Relaxed structures from a DFT study of As on Te's site next to P on Te's site in CdTe (F-43m)

They can include metastable forms, forms that only their symmetry keeps from distorting, and reference structures, such as a clean host or a free molecule. Many lattices were held, and may come from another functional. Learned potentials proposed many of the starting structures, and made any amorphous part.

A supercell with the defect (1 As, 32 Cd, 1 P and 30 Te atoms, charge +2), relaxed in r2SCAN:
64
Lattice="0 0 13.1147 0 13.1149 0 -13.1149 0 0" pbc="T T T"
Cd -9.807 9.852 0.025
Cd -3.193 3.343 0.142
Cd -6.618 12.95 0.061
Te -1.51 11.336 1.423
Te -8.294 5.035 1.523
Te -11.434 1.6 1.616
Te -4.794 8.054 1.686
Te -11.461 8.215 1.691
Te -8.175 11.395 1.76
Te -5.056 1.861 1.892
P -2.124 4.049 2.393
Cd -12.851 3.581 2.98
Cd -2.985 12.875 3.116
Cd -9.804 0.019 3.315
Cd -3.236 6.204 3.285
Cd -9.788 6.593 3.326
Cd -6.399 9.757 3.295
Cd -0.1 9.771 3.3
Cd -6.867 3.525 3.376
As -3.05 2.329 3.671
Te -4.794 11.534 4.846
Te -1.696 8.074 4.851
Te -8.235 8.318 4.931
Te -11.547 11.485 4.865
Te -8.215 1.629 4.971
Te -11.414 4.924 4.951
Te -5.318 5.244 4.961
Cd -3.732 3.371 6.237
Cd -0.024 6.56 6.542
Cd -3.303 9.757 6.467
Cd -6.519 13.088 6.524
Cd -9.805 3.267 6.607
Cd -9.91 9.888 6.566
Cd -6.788 6.791 6.799
Cd -12.724 12.761 7.013
Te -1.76 4.758 7.906
Te -4.894 1.636 8.136
Te -11.497 8.177 8.193
Te -1.717 11.441 8.204
Te -8.184 11.49 8.169
Te -11.425 1.686 8.33
Te -8.217 4.894 8.311
Te -4.908 8.269 8.272
Cd -0.201 3.305 9.749
Cd -3.278 6.401 9.654
Cd -3.278 0.062 9.85
Cd -0.01 9.843 9.816
Cd -9.7 0.025 9.904
Cd -6.448 3.29 9.859
Cd -9.872 6.559 9.872
Cd -6.585 9.903 9.883
Te -1.7 8.134 11.341
Te -11.548 4.835 11.424
Te -11.409 11.452 11.432
Te -1.675 1.673 11.525
Te -4.806 4.905 11.52
Te -8.201 8.206 11.482
Te -4.883 11.502 11.517
Te -8.058 1.655 11.565
Cd -12.759 6.942 12.735
Cd -13.037 0.028 12.991
Cd -9.835 3.265 13.079
Cd -6.494 6.601 13.066
Cd -3.333 9.71 13.064

A supercell with the defect (1 As, 32 Cd, 1 P and 30 Te atoms, charge +2), relaxed in HSE06:
64
Lattice="0 0 13.1147 0 13.1149 0 -13.1149 0 0" pbc="T T T"
Cd -9.796 9.86 0.018
Cd -6.623 12.942 0.034
Cd -3.208 3.332 0.136
Te -1.514 11.348 1.445
Te -8.297 5.04 1.53
Te -11.433 1.605 1.613
Te -4.794 8.054 1.686
Te -11.455 8.224 1.678
Te -8.17 11.406 1.754
Te -5.061 1.882 1.909
P -2.141 4.03 2.392
Cd -12.862 3.574 2.978
Cd -3.004 12.869 3.139
Cd -9.808 0.021 3.312
Cd -3.233 6.205 3.287
Cd -9.8 6.598 3.324
Cd -6.407 9.755 3.29
Cd -0.09 9.766 3.298
Cd -6.876 3.53 3.384
As -3.081 2.326 3.675
Te -11.423 4.925 4.946
Te -1.693 8.077 4.851
Te -8.231 8.307 4.928
Te -11.531 11.473 4.866
Te -4.809 11.524 4.856
Te -8.225 1.632 4.973
Te -5.301 5.225 4.959
Cd -3.725 3.369 6.267
Cd -0.028 6.557 6.544
Cd -3.295 9.759 6.471
Cd -6.528 13.093 6.527
Cd -9.814 3.274 6.605
Cd -9.892 9.878 6.568
Cd -6.768 6.778 6.78
Cd -12.724 12.762 6.992
Te -1.758 4.767 7.927
Te -4.902 1.633 8.144
Te -11.496 8.178 8.189
Te -1.708 11.444 8.2
Te -8.183 11.49 8.176
Te -11.431 1.682 8.319
Te -8.213 4.896 8.298
Te -4.904 8.264 8.264
Cd -3.278 6.413 9.67
Cd -3.273 0.06 9.846
Cd -0.192 3.3 9.754
Cd -0.005 9.844 9.813
Cd -9.711 0.023 9.901
Cd -6.457 3.292 9.86
Cd -9.858 6.564 9.86
Cd -6.573 9.897 9.877
Te -1.695 8.146 11.347
Te -11.532 4.839 11.413
Te -11.415 11.456 11.436
Te -1.674 1.672 11.523
Te -4.813 4.906 11.519
Te -8.194 8.208 11.479
Te -4.872 11.496 11.513
Te -8.069 1.655 11.559
Cd -12.746 6.945 12.719
Cd -13.044 0.026 13.001
Cd -9.831 3.271 13.083
Cd -6.496 6.6 13.071
Cd -3.323 9.716 13.081

A supercell with the defect (1 As, 32 Cd, 1 P and 30 Te atoms, charge +2), relaxed in PBEsol:
64
Lattice="0 0 13.1147 0 13.1149 0 -13.1149 0 0" pbc="T T T"
Cd -9.791 9.859 0.007
Cd -6.63 12.942 0.034
Cd -3.218 3.313 0.145
Te -8.295 5.044 1.531
Te -1.518 11.349 1.451
Te -11.433 1.611 1.608
Te -4.796 8.058 1.691
Te -11.447 8.239 1.675
Te -8.177 11.402 1.752
Te -5.087 1.862 1.881
P -2.156 4.031 2.394
Cd -12.883 3.563 2.985
Cd -3.043 12.885 3.111
Cd -9.814 0.022 3.309
Cd -3.235 6.204 3.285
Cd -9.81 6.596 3.316
Cd -6.416 9.759 3.289
Cd -0.088 9.774 3.301
Cd -6.881 3.516 3.373
As -3.111 2.329 3.694
Te -1.692 8.075 4.848
Te -11.429 4.925 4.94
Te -5.315 5.228 4.944
Te -8.227 8.293 4.925
Te -11.508 11.454 4.874
Te -4.818 11.519 4.856
Te -8.225 1.629 4.971
Cd -3.749 3.399 6.288
Cd -0.028 6.557 6.542
Cd -3.29 9.765 6.467
Cd -6.529 13.094 6.528
Cd -9.818 3.272 6.598
Cd -9.873 9.867 6.574
Cd -6.764 6.776 6.783
Cd -12.687 12.727 7.021
Te -1.76 4.78 7.94
Te -4.907 1.633 8.15
Te -11.489 8.175 8.185
Te -1.701 11.434 8.208
Te -8.174 11.485 8.181
Te -11.416 1.679 8.33
Te -8.213 4.895 8.29
Te -4.9 8.264 8.262
Cd -3.279 6.422 9.687
Cd -3.266 0.06 9.847
Cd -0.181 3.304 9.754
Cd -13.106 9.842 9.809
Cd -9.707 0.015 9.904
Cd -6.463 3.295 9.862
Cd -9.849 6.571 9.853
Cd -6.565 9.895 9.879
Te -1.689 8.16 11.344
Te -11.515 4.849 11.403
Te -11.413 11.457 11.44
Te -1.668 1.675 11.522
Te -4.814 4.9 11.523
Te -8.185 8.206 11.478
Te -4.871 11.496 11.513
Te -8.072 1.658 11.559
Cd -12.718 6.971 12.696
Cd -13.048 0.024 13.004
Cd -9.832 3.279 13.084
Cd -6.489 6.601 13.074
Cd -3.319 9.72 13.083

A supercell with the defect (1 As, 32 Cd, 1 P and 30 Te atoms, charge +2), relaxed in RPBE:
64
Lattice="0 0 13.1147 0 13.1149 0 -13.1149 0 0" pbc="T T T"
Cd -9.837 9.827 0.041
Cd -3.188 3.347 0.125
Cd -6.605 12.953 0.13
Te -1.485 11.302 1.367
Te -8.3 5.04 1.495
Te -11.431 1.576 1.63
Te -4.781 8.039 1.702
Te -11.473 8.182 1.72
Te -8.185 11.36 1.781
Te -5.038 1.861 1.884
P -2.092 4.054 2.368
Cd -12.822 3.577 2.997
Cd -2.886 12.877 3.098
Cd -9.783 0.013 3.329
Cd -3.196 6.196 3.277
Cd -9.761 6.579 3.347
Cd -6.37 9.757 3.31
Cd -0.111 9.769 3.298
Cd -6.851 3.551 3.355
As -3.022 2.333 3.673
Te -4.766 11.575 4.814
Te -1.702 8.075 4.859
Te -8.234 8.336 4.944
Te -11.59 11.522 4.85
Te -8.187 1.639 4.962
Te -11.403 4.925 4.976
Te -5.319 5.28 4.957
Cd -3.738 3.367 6.214
Cd -3.336 9.762 6.448
Cd -9.951 9.917 6.547
Cd -6.498 13.09 6.52
Cd -9.793 3.25 6.609
Cd -0.012 6.58 6.555
Cd -6.812 6.801 6.837
Cd -12.797 12.838 6.974
Te -1.752 4.739 7.866
Te -4.884 1.643 8.138
Te -8.184 11.493 8.144
Te -11.491 8.186 8.207
Te -1.742 11.442 8.187
Te -11.429 1.695 8.337
Te -8.229 4.882 8.335
Te -4.91 8.283 8.287
Cd -3.27 6.376 9.612
Cd -0.218 3.31 9.745
Cd -0.031 9.85 9.815
Cd -9.682 0.028 9.897
Cd -3.279 0.056 9.85
Cd -6.442 3.284 9.873
Cd -9.901 6.54 9.903
Cd -6.605 9.922 9.894
Te -1.722 8.116 11.326
Te -11.393 11.44 11.414
Te -1.673 1.666 11.523
Te -11.582 4.818 11.452
Te -4.796 4.916 11.514
Te -8.212 8.206 11.483
Te -4.898 11.518 11.527
Te -8.042 1.641 11.583
Cd -12.833 6.903 12.794
Cd -13.013 0.025 12.968
Cd -3.364 9.692 13.043
Cd -9.846 3.239 13.079
Cd -6.486 6.617 13.059
